First-principles data

## H4MgCdO4, isolated sheet, biaxial in-plane strain ε = +4%
HSE06@PBE results
IP: 5.75 eV

## Pb3GeSSe2Te, isolated sheet
PBEsol results
remark: doubtful
IP: 4.68 eV

## CrMoO6, isolated sheet
r²SCAN+SOC results
remark: doubtful
IP: 9.12 eV

## ZrSe2, isolated sheet
PBEsol results
IP: 5.53 eV

## GeSe, sheet
PBE results
IP: 4.54 eV

## BiSbTe3, isolated sheet
RPBE results
IP: 5.03 eV

## SnS2, isolated sheet, biaxial in-plane strain ε = +1.5%
PBEsol+D3(BJ) results
IP: 6.77 eV

## CaHBr, sheet
PBE+SOC results
IP: 6.77 eV

## SnMgO2, isolated sheet, uniaxial strain of -1.5% parallel to the shortest primitive vector
HSEsol results
remark: doubtful
IP: 4.33 eV

## SnO, isolated sheet, uniaxial ΔL/L_0 = +1.5% along the in-plane direction orthogonal to a shortest lattice vector
PBE results
IP: 5.33 eV

## ZrPtS4, isolated sheet
LDA results
IP: 6.10 eV

## Hf3Se5Te, isolated sheet, biaxial in-plane strain ε = -1.2%
PBE results
IP: 4.94 eV